Within HSE, MgPb4S4Se (space group C2/m) is found to have a calculated band gap of 1.12 eV.
Within PBEsol+D3, Ga₄MgSr (space group P6/mmm) is found to have a density of states within about 0.2 eV of the Fermi level of 0.435 states/eV per atom.
ScHfZr2 (space group Cmmm) was studied in PET-MAD-S 1.6 (machine-learned potential), where its volume equals 23.5 Å³ per atom.
GaAgW (space group P4/nmm) was studied in PET-MAD-S 1.6 (machine-learned potential), where its elastic constant C44 equals 60.82 GPa, its Poisson's ratio (Hill average) equals 0.320, its longitudinal speed of sound in a polycrystal equals 4.051 km/s, its transverse speed of sound in a polycrystal equals 2.083 km/s and its elastic Debye temperature equals 275.3 K.
Within GGA-PBEsol, GaW₂C (space group P6₃/mmc) (at 6 GPa) (remark: without LO-TO splitting) is found to have a top optical phonon of 677 cm⁻¹.
Within HSE, Ba3Al2MoO9 (space group P-3m1) (at 6 GPa) is found to have a calculated smallest direct gap of 3.169 eV.
Rh₂LaB₂O (space group I4/mmm) was studied in HSE, where its calculated band gap equals 0.00 eV.
Within GGA-PBEsol, LuNaSb₂O₆ (space group R3) (on the lattice of NaLuBi2O6) is found to have a lowest optical phonon at the zone centre (negative if imaginary) of 97.40 cm⁻¹, a mean electronic relative permittivity of 5.208, a long-wavelength refractive index (mean over directions) of 2.282 and a birefringence (extraordinary less ordinary index) of 0.069.
Cu₄Pd (space group I4/m) was studied in MACE-MPA-0 (machine-learned potential), where its shear modulus (Hill average) equals 48.59 GPa, its Young's modulus (Hill average) equals 130.9 GPa, its elastic constant C11 equals 194.7 GPa, its elastic constant C12 equals 105.5 GPa, its elastic constant C13 equals 127.1 GPa and its elastic constant C33 equals 172.7 GPa.
ZnCdMg₄O₆ (space group P3̄m1) was studied in GGA-PBEsol, where its volume equals 10.0 Å³ per atom.
AuBaBSe₃ (space group C2/m) (at 6 GPa) was studied in DD-RSH-CAM, where its calculated band gap equals 1.31 eV.
Within r²SCAN, Ir₇Ag (space group P4/mmm) (-0.5% biaxial strain in the (110) plane) is found to have a lattice constant a of 2.724 Å, a lattice constant c of 15.63 Å, a density of 20.82 g/cm³, a mean distance to the nearest neighbour of 2.680 Å, a shortest distance from Ir to its first shell of neighbours of 2.648 Å and a longest distance from Ir to its first shell of neighbours of 2.887 Å.
Within r²SCAN, CdSiBi₂ (space group I4̄2d) is found to have a volume of 33.6 Å³ per atom.
Si₂S₃O (space group C2) was studied in GAM, where its highest zone-centre vibration of the computed cell equals 917.8 cm⁻¹ and its energy of mixing from SiS2 and SiO2 in the I-42d structure equals 66.15 meV/atom.
Ba3CaTe4 (space group P4/mmm) was studied in r²SCAN, where its calculated band gap equals 1.90 eV.
Within GGA-PBEsol, Zn₄BeS₃Te₂ (space group R3m) is found to have a calculated smallest direct gap of 0.437 eV.